Calculations on the etch step (*O)3SiF + HF(g) + NH3(g) → (*O)2SiF2 + *OH + NH3(g) (HF breaking the Si-O back bond, with NH3 as the proton's relay) on amorphous SiO2 with 4.1 F per nm² (at the Si that starts bonded to F at 1.56, O at 1.61, O at 1.62 and O at 1.64 Å, whose 1.64 Å bond breaks, 1.45 nm² cell) with transition-state theory on rev-vdW-DF2//r2SCAN+rVV10 (remark: r2SCAN+rVV10 missed its lab check on barriers; one patch of a glass that a learned potential made; one site of one small amorphous model; the surface is metastable, as it has a lower form) yield a log10(k/s⁻¹) for barrier crossing from the adsorbed state at 25 °C of 6.2, a log10(k/s⁻¹) for barrier crossing from the adsorbed state at 250 °C of 9.2 and a log10(k/s⁻¹) for barrier crossing from the adsorbed state at 600 °C of 10.8.